Simulation summary

the reaction CpNi(C3H5)(g) + Si2H6(g) → CpNiH(g) + CH2CHCH2SiH2SiH3(g) was studied in ωB97X-D3(BJ), where its S(products) − S(reactants) at 298 K and 1 bar equals 57.6 J/(mol K) and its ΔZPVE from reactants to products equals -6.0 kJ mol⁻¹. the gas-phase oxidative addition Mo(CO)5 + H2O → MoH(OH)(CO)5 was studied in ωB97X-D3(BJ), where its S(products) − S(reactants) at 298 K and 1 bar equals -129.4 J/(mol K) and its ΔZPVE from reactants to products equals -1.8 kJ mol⁻¹. Within ωB97X-D3(BJ), the gas-phase formation of RuHCl(CO)3 and SiH3SiH2Cl from RuCl2(CO)3 and Si2H6 via ligand exchange is found to have a S(products) − S(reactants) at 298 K and 1 bar of 21.3 J/(mol K) and a ΔZPVE from reactants to products of 2.7 kJ mol⁻¹. Within ωB97X-D3(BJ), the gas-phase oxygen transfer VOCl3 + CO → VCl3 + CO2 is found to have a S(products) − S(reactants) at 298 K and 1 bar of 15.5 J/(mol K) and a ΔZPVE from reactants to products of 5.1 kJ mol⁻¹. the gas-phase ligand exchange MoCl4 + AlH(CH3)2 → MoHCl3 + Al(CH3)2Cl was studied in ωB97X-D3(BJ), where its S(products) − S(reactants) at 298 K and 1 bar equals 12.8 J/(mol K) and its ΔZPVE from reactants to products equals 2.5 kJ mol⁻¹. Within ωB97X-D3(BJ), the gas-phase reaction Si(CH3)3(OCH3) + Si(O)(OSiH3)3 → Si(CH3)3(OCH2) + Si(OH)(OSiH3)3 (second reactant: a molecular model of a non-bridging oxygen, which is an Si-O radical; surface modeled: silica) is found to have a S(products) − S(reactants) at 298 K and 1 bar of 1.6 J/(mol K) and a ΔZPVE from reactants to products of -6.4 kJ mol⁻¹. Within ωB97X-D3(BJ), the gas-phase reaction HfCpCl3 + Si(OH)(CH3)(OSiH3)2 → Hf(OSi(CH3)(OSiH3)2)Cl3 + CpH (second reactant: a molecular model of a silanol beside a methyl; surface modeled: a low-k organosilicate) is found to have a S(products) − S(reactants) at 298 K and 1 bar of -30.4 J/(mol K) and a ΔZPVE from reactants to products of -0.9 kJ mol⁻¹. Within ωB97X-D3(BJ), the gas-phase formation of Mo(C2H5)F4 and Zn(C2H5)F from MoF5 and Zn(C2H5)2 via ligand exchange is found to have a S(products) − S(reactants) at 298 K and 1 bar of -2.6 J/(mol K) and a ΔZPVE from reactants to products of 2.8 kJ mol⁻¹.